When a neutral silicon vacancy (site 2 of 2) in V12NiSi3 (space group No. 47) (32-atom cell, from the pure elements) is calculated with LDA (remark: doubtful: it includes the strain energy of another functional's geometry), the formation enthalpy is 5.11 eV.
We ran r2SCAN+SOC on the (311) facet of Cu3Au-type TiIr3 (4.6 Å film) and found that its E_vac − E_F is 4.59 eV.
When a (001) film of MgScNi (about 8 Å thick (on the ordered crystal's own axes)) is calculated with PBEsol, the a-axis lattice constant is 3.331 Å, the b-axis lattice constant is 17.43 Å, the average nearest-neighbour interatomic distance is 2.540 Å and the thickness between the outermost atoms is 5.839 Å.
We ran LDA on Fe6InGaB (space group No. 174) and found that its net spin moment is 1.34 μB/atom.
When Ni2AlGe3 (space group C2221) is calculated with r2SCAN, the ΔH_f is -0.26 eV atom⁻¹.
We ran LDA on Sc5SiS4 (space group I4/m) and found that its electronic DOS in a window of about ±0.2 eV centered on the Fermi energy is 0.438 states/eV per atom.
When chlorine at the tellurium position (site 3 of 6) in a sheet of SnSb3Te6 (1 in 12) is calculated with r2SCAN, the electronic DOS in a window of about ±0.4 eV centered on the Fermi energy is 0.311 states/eV per atom.
When niobium at the zirconium position (16-fold site) in Zr2CoGa (space group No. 11) (1 in 16) is calculated with r2SCAN (remark: doubtful: it includes the strain energy of another functional's geometry), the energy of substitution is 0.63 eV.
We ran HSE06 on a neutral nickel vacancy in Ru2NiCuAl2 (space group No. 99) (24-atom cell, from the pure elements) (remark: doubtful: it includes the strain energy of another functional's geometry) and found that its formation enthalpy is 1.29 eV.
When VGe2 (vanadium digermanide) (space group No. 180) is calculated with r2SCAN, the volume is 14.4 Å^3/atom.
When a neutral tungsten vacancy (next to 6 Te) in W2MoSe2Te4 (space group No. 156) (36-atom cell, from the pure elements) is calculated with r2SCAN+rVV10, the formation enthalpy is 2.39 eV.
When a neutral oxygen vacancy (next to 3 Sc and 3 Zn) in Sc2Zn2O5 (space group No. 164) (36-atom cell, from the pure elements) is calculated with HSE06 (remark: doubtful: it includes the strain energy of another functional's geometry), the formation enthalpy is 5.26 eV.
We ran HSE06 on the (001) surface of CaCo4Sn6 (space group I-42m) (13.9 Å film) and found that its computed E_gap is 0.00 eV.
We ran HISS on Ca3ZnO4 (space group Pmn21) and found that its computed widest gap in the density of states around E_F is 4.716 eV and its computed HOMO-LUMO gap is 4.716 eV.
When the (001) facet of YbAu3 (space group No. 59) (5.2 Å film) is calculated with PBEsol, the average nearest-neighbour interatomic distance is 2.892 Å, the height difference between the highest and lowest nuclei in the film is 3.400 Å and the shortest interatomic distance is 2.889 Å.
When Ag2GeTe3 (space group Cmc21) is calculated with PBEsol+D3(BJ) (remark: doubtful: the gap is so narrow that the bands may be crossed or inverted), the computed minimum direct band gap is 0.149 eV.
When bismuth at the indium position in InS (indium monosulfide) (space group No. 58) (1 in 16) is calculated with r2SCANh+SOC, the computed widest gap in the density of states around E_F is 0.938 eV and the computed HOMO-LUMO gap is 0.938 eV. Experimentally, undoped InS (β, orthorhombic, Pnnm) has a band gap of 2.07 eV (indirect).
We ran PBEsol on Ti3GaN2 (space group No. 194) and found that its electronic DOS in a window of about ±0.4 eV centered on the Fermi energy is 0.476 states/eV per atom.
When La2GeI2 (space group No. 166) is calculated with HSE06, the computed E_gap is 0.71 eV.
When a neutral selenium vacancy (site 1 of 3) in ordered Hf0.8Zr0.2Se2 (space group No. 12) (45-atom cell, from the pure elements) is calculated with MACE-MPA-0+D3(BJ) (machine-learned potential), the formation enthalpy is 2.55 eV.
We ran mBEEF on Ba5Mg (space group C2/m) (remark: doubtful: it includes the strain energy of another functional's geometry) and found that its ΔH_f is 0.05 eV atom⁻¹.
When ScBiSb2S3Te3 (space group Pm) is calculated with HSE06+D3, the volume is 28.8 Å^3/atom.
We ran SevenNet-0 (machine-learned potential) on ordered Ba0.5Sr0.25Ca0.25O (space group No. 123) and found that its bulk modulus is 76 GPa.
When Ag2Nb3Se6Te (space group Amm2) is calculated with r2SCAN, the electronic DOS in a window of about ±0.4 eV centered on the Fermi energy is 0.396 states/eV per atom.